Fe atom inserted into amorphous SiO2, charge state +3, averaged over the lowest-energy site in each cell | r2SCAN (remark: this method missed its lab check; a learned potential made the glass) | nearest-neighbor distance of Fe: 1.86 angstrom
cubic W [Im-3m], Fe on W's site at the 1/2⟨111⟩ edge dislocation, b = 1/2⟨111⟩, line direction ⟨112⟩, slip plane (110), defect spacing of 7.7 Å along the line | PBEsol | d_NN(Fe) at the dislocation core: 2.4 angstrom | Löwdin charge on Fe at the dislocation core: 0.33 e | distance of the lowest-energy site from the dislocation core centre: 1.1 angstrom | percentage excess in Voronoi volume at its preferred site in the pristine core: -2.8 %
Si [Fd-3m], interstitial Fe at the Lomer edge dislocation, Burgers vector 1/2⟨110⟩, line along ⟨110⟩, glide plane (001), core structure: 5/7 ring, one defect per 15.4 Å of line | r2SCAN (remark: the crystal between the cell's cores is strongly sheared) | nearest-neighbor distance of Fe at the dislocation core, charge state +1: 2.34 angstrom | Löwdin atomic charge of Fe at the dislocation core (defect charge state +1): 0.72 e | local magnetic moment of Fe at the dislocation core, charge state +1 (Hirshfeld partitioning): 2.30 μB | separation between the most favourable binding site and the centre of the dislocation core in charge state +1: 4.2 angstrom | percentage excess in Voronoi volume, in the pristine core, at its preferred site in charge state +1: -8.2 %
hexagonal Co [P63/mmc], Fe on Co's site at the basal ⟨a⟩ edge dislocation, b = 1/3⟨11-20⟩, line direction ⟨1-100⟩, slip plane (0001), one defect per 8.7 Å of dislocation line | RPBE | nearest-neighbor distance of Fe in the bulk: 2.52 angstrom | Löwdin charge of Fe in the bulk: 0.27 e | Hirshfeld μ(Fe), bulk site: 2.56 μB
cubic GaAs (gallium arsenide) [F-43m], Fe on Ga's site at the As core of the 90° Shockley partial, Burgers vector 1/6⟨112⟩, line along ⟨110⟩, glide plane (111), core structure: glide set, with the double-period reconstruction, one defect per 16.0 Å of line | r2SCAN | distance between iron and its closest atom in the bulk, charge -1: 2.42 angstrom | net charge on the iron atom from Löwdin population analysis, for the bulk defect with total charge -1: 0.96 e | m_Hirshfeld(Fe) in the bulk, q = -1: 3.33 μB